α-quartz SiO$_2$ [P3$_2$21], vacancy-H pair (Vac$_{Si}$–H$_{i}$), net magnetization 1 μB (q = 0), 0 μB (q = -1), metastable geometry for q = -1
functional: r2SCAN meta-GGA
remark: such values missed their lab check
relaxation energy (charge 0, from the geometry of charge -1): 1.95 eV
Huang Rhys factor (charge 0, from the geometry of charge -1): 50
effective phonon energy (charge 0, along the 0/-1 configuration coordinate): 35 meV
relaxation energy (charge -1, from the geometry of charge 0): 2.15 eV
Huang Rhys factor (charge -1, from the geometry of charge 0): 34
effective phonon energy (charge -1, along the 0/-1 configuration coordinate): 58 meV

single lead atom on the (111) face of platinum
functional: transition-state theory on RPBE with r2SCAN+rVV10's prefactor
remark: the same calculation in r2SCAN+rVV10 missed its lab check on barriers
rate per path of hopping in the easiest direction (25 °C): 1.1e+10 s⁻¹
rate per path of hopping in the easiest direction (100 °C): 2.9e+10 s⁻¹

amorphous multicomponent oxide with In, Ga and Zn cations in a mole ratio of 1:1:2, Ga atom (neighbours O at 1.91, 1.92, 1.95 and 1.96 Å; H at 1.66 Å; nearest metal Ga at 3.17 Å; 1.66 Å from the defect) at interstitial H (charge -1; as H on metal; nearest metals Ga at 1.7 Å, In at 1.9 Å, Zn at 2.8 Å, Zn at 2.9 Å and Zn at 3.2 Å)
functional: HSE06 on r2SCAN geometries
remark: such values missed their lab check; a learned potential made the glass; usually not the lowest form at this charge
quadrupole coupling C_Q of ⁷¹Ga: -15.7 MHz
field-gradient asymmetry η: 0.59

Mo(NH3)Cp2 adsorbed on Mo/N-terminated β-Mo2N(001)
functional: r2SCAN+rVV10//rev-vdW-DF2
remark: the same calculation in rev-vdW-DF2 missed its lab check; an adsorbate's ring lies on the surface, and has nearly left its metal
formation energy (against Mo(s), CH4(g), NH3(g) and H2(g)): 9.40 eV

BH-covered Ir(100), cell cross-section 1.19 nm^2
functional: rev-vdW-DF2
work function (0.8 per nm²): 5.84 eV
mean Bader charge per adsorbate (0.8 per nm²): 0.14 e
work function (2.5 per nm²): 5.89 eV
mean Bader charge per adsorbate (2.5 per nm²): 0.15 e
work function (5.0 per nm²): 5.95 eV
mean Bader charge per adsorbate (5.0 per nm²): 0.16 e

Ag substituting for Al at the Σ3 (111)[1-10] symmetric tilt grain boundary in CsCl-type NiAl, 1.76 solute atoms per nm²
functional: PBEsol + Landauer transport
remark: the same calculation in r2SCAN missed its lab check on pure metals' clean boundaries; may not be converged
specific resistance added to the clean boundary's: 0.074 fΩ m²
specific resistance: 0.753 fΩ m²
mean electron reflection probability: 45.0 %
Landauer conductance per area: 0.5970 ×10¹⁵ S/m²

a-InZnO (In:Zn = 1:3), O atom (neighbours Zn at 1.94 Å (which has 4 O), Zn at 1.95 Å (4 O), Zn at 1.98 Å (4 O), Zn at 2.10 Å (4 O)), defect-free, melt-quenched sample 6, broadened by 1 eV, energy scale aligned to the experimental peak of ZnO
functional: r2SCAN with half a core hole
remark: not checked against measurements; a learned potential made the glass
peak cross-section of the O K-edge absorption (1st of 3 peaks): 0.85 Mb
peak cross-section of the O K-edge absorption (2nd of 3 peaks): 1.18 Mb
peak cross-section of the O K-edge absorption (3rd of 3 peaks): 0.71 Mb

monoclinic ZrO$_2$(-111), hydroxylated with 2.3 nm⁻² terminal OH, 2.3 nm⁻² bridging OH and 2.3 nm⁻² H$_2$O, reaction O-H* + Ti(NMe2)4 → O-Ti(NMe2)3* + HNMe2 (first ligand exchange), periodic surface cell, 1.33 nm²
functional: ωB97M-V//r2SCAN+rVV10
remark: not checked against measurements
adsorption energy before reaction (negative if bound): -1.00 eV
reaction energy (from the separated reactants to the separated products): -1.34 eV
reaction energy (from the separated reactants to the separated products, at the best site found): -2.36 eV
reaction energy (from the separated reactants to the adsorbed products, before desorption): -1.46 eV
desorption energy of the gaseous product: 0.12 eV

sinoite (Si$_2$N$_2$O), Al-F pair (Al$_{Si}$–F$_{O}$), charge state 0, C1 symmetry
functional: PBEsol at r2SCAN's lattice
mean distance from Al to 3 N neighbours (for the defect's Al): 1.796 Å
bond length F-Si (at the defect): 1.708 Å

wurtzite BeO [P6$_3$mc], Ir replacing Be (Ir$_{Be}$)
functional: r2SCAN with HSE06 band edges
remark: spin-orbit coupling matters here, and is left out; less sure for a partly filled d or f shell; the host's gap may be too narrow
transition level above valence band (+1/0): 4.05 eV
transition level below conduction band (+1/0): 5.51 eV
transition level above valence band (0/-1): 5.65 eV
transition level below conduction band (0/-1): 3.92 eV
transition level above valence band (-1/-2): 6.65 eV
transition level below conduction band (-1/-2): 2.91 eV

HfO$_2$(001) (monoclinic, hydroxylated, bridging OH at 7.6 nm⁻²), surface Hf atom (bonded to 6 O, and to S of the adsorbate; 1.1 Å below the adsorbate-free surface's top heavy atom) beside intact adsorbed EtSH, at a coverage of 0.95/nm²
functional: PBEsol ΔSCF on r2SCAN+rVV10 geometries
remark: its lab check passed, but had no case like this; its calibration, in a metal, may not carry over; less sure for a transition metal in a compound
core-level Hf 4f7/2 binding energy (from the vacuum level of the adsorbate-free surface, calibrated to one measured line): 20.95 eV

a-GaZnO (Ga:Zn = 1:1), O atom (bonded to 2 Ga and 1 Zn; 2.67 Å from the defect) (the lower in coupling of 2 such) at an O vacancy (charge 0; the missing O was bonded to 3 Ga; nearest metals Ga at 1.6 Å, Ga at 1.7 Å, Ga at 2.4 Å, Zn at 3.0 Å and Zn at 3.4 Å)
functional: HSE06 on r2SCAN geometries
remark: such values missed their lab check; a learned potential made the glass
quadrupole coupling C_Q of ¹⁷O: 6.10 MHz

β-Si3N4(0001) with 6.0 F and 6.0 NH per nm², band of the antisymmetric Si-N stretch of NH bonded to two Si (mixed with the bend of NH bonded to two Si; Si-F stretch of F bonded to Si; 9 modes per cell), supercell cross-section 1.5 nm²
functional: r2SCAN+rVV10
remark: such values missed their lab check in r2SCAN+rVV10
harmonic wavenumber of the band's lowest mode: 956 cm-1
harmonic wavenumber of the band's highest mode: 973 cm-1
harmonic wavenumber (as seen by a field normal to the surface): 956 cm-1
harmonic wavenumber (as seen by a field parallel to the surface): 962 cm-1

Pd$_2$Si [P-62m], Ni interstitial defect (Ni$_{i}$)
functional: PBEsol on r2SCAN geometries
remark: not checked against measurements; it pushes an atom of Pd off its site
solution energy (against bulk Ni): 0.58 eV

the reaction Ru(EtCp)(dmpd)* → Ru(dmpd)* + (EtCp)* on Ru(10-15) precovered with 5.9 CO per nm², 1.69 nm² cell, dmpd: 2,4-dimethylpentadienyl
functional: harmonic transition-state theory on rev-vdW-DF2
remark: this method missed its lab check on clean surfaces' barriers; any barrier to entering the layer is left out; no saddle was found on the path; may be too fast, as any rise to the separated fragments isn't counted
log10 of the reaction probability per collision from the gas (300 °C, if the layer doesn't block it): 0.0

a-InGaZnO$_4$ model prepared by cooling at 3 K/ps, Zn atom (bonded to 4 O; 2.91 Å from the defect) (the higher in coupling of 2 such) at an O vacancy with one H 3.6 Å away (charge -1; as H on metal; the missing O was bonded to 2 In and 1 Zn; the metals nearest to the vacant site are Zn at 1.4 Å, Ga at 1.5 Å, In at 2.4 Å, Zn at 2.9 Å and Zn at 3.5 Å)
functional: r2SCAN meta-GGA
remark: such values missed their lab check; a learned potential made the glass; metals trap two of the electrons, and in HSE06 such forms are almost never as stable as charge +1
quadrupole coupling C_Q of ⁶⁷Zn: 27.5 MHz
field-gradient asymmetry η: 0.33

the reaction TiI4* → TiI3* + I* on Al-terminated γ-TiAl(110) precovered with 3.7 CH3CH(CH2)CH3 per nm², 1.37 nm² cell
functional: rev-vdW-DF2
remark: this method missed its lab check on clean surfaces' barriers; the surface itself rearranges; an adsorbed state may be short-lived; the layer rearranges into a higher form than its reference, and a lower one may exist; may include a further rebuilding of the surface; DFT didn't follow the whole path
activation barrier from the adsorbed reactant: 1.39 eV

bond-breaking step MoO$_2$Br$_2$* → MoO$_2$Br* + Br* on aluminum-precovered molybdenum (321), 5.4 Al nm⁻², cell cross-section 1.11 nm^2
functional: r2SCAN+rVV10//rev-vdW-DF2
remark: the same calculation in rev-vdW-DF2 missed its lab check on clean surfaces' barriers
energy of the transition state relative to the gas-phase reactant: -5.39 eV

Al$_7$BN$_8$ [Cm], Au replacing B (Au$_{B}$), ordered phase of the alloy
functional: r2SCAN meta-GGA
Bader charge of the Au atom (defect charge +2): 0.81 e
Bader charge of the Au atom (defect charge -1): 0.35 e
Bader charge of the Au atom (defect charge -2): 0.06 e

Al$_2$Au [Fm-3m], vacancy-assisted Cd migration, Al-site species + V_Al pair, chemical-potential range cut off by elemental precipitation or spontaneous vacancies, stability against other compounds not imposed
functional: optB86b-vdW on r2SCAN geometries
remark: the same calculation in r2SCAN missed its lab check; diffusion in real samples may be far faster
activation energy of diffusion with equilibrium vacancies (Au-rich): 1.93 eV
activation energy of diffusion with equilibrium vacancies (Al-rich): 2.59 eV

interstitial oxygen near the 4H-SiC(1-100)/SiO$_2$ interface, 4H-SiC side of interface 2, 0.0 Å deep, C_1Si_1 in the +1 state, Si_2 in the -2 state
functional: HISS
remark: one site in one model; a metastable level in HSE06; its rebonding leaves an atom further out short of a bond; its depth differs with its charge; the same calculation in HSE06 missed its lab check
transition level above valence band of 4H-SiC (0/-1): 3.50 eV

GaAs, Mg-Se pair (Mg$_{Ga}$–Se$_{As}$), charge-state-specific ground-state geometry
functional: DD-r2SCAN
relaxation volume (charge 0): 8.8 Å³
slope of the formation energy with tensile biaxial strain in the (001) plane (charge 0): -47 meV/%
slope of the formation energy with tensile strain under uniaxial stress along [110] (charge 0, minimum over orientations): -27 meV/%
slope of the formation energy with tensile strain under uniaxial stress along [110] (charge 0, maximum over orientations): -20 meV/%

Si(100)-(2×1), with one H on each dimer atom, reaction Si-H* + SiH2(NHtBu)2 → Si-NHtBu* + SiH3(NHtBu) (ligand's swap with surface hydrogen), 1.18 nm² cell
functional: HSE06-D3(BJ)//r2SCAN+rVV10
remark: its k-points omit Γ, so the gap may be too wide
lowest unoccupied level of the slab (after the step, with any gaseous product gone, relative to vacuum): -3.01 eV

[Hf(C$_3$H$_2$O$_4$)(H$_2$O)$_6$]²⁺(aq) ⇌ [Hf(C$_3$H$_2$O$_4$)(OH)(H$_2$O)$_5$]⁺(aq) + H⁺(aq), ligand, in any protonation state: malonate
functional: PBE0-D3(BJ)/SMD//B3LYP-D4 with no outer waters and a literature proton hydration energy
remark: the same calculation in ωB97M-V/SMD missed its lab check; the method's mean absolute error on like measurements is 4.1 log units
pKa at 25 °C: 0.9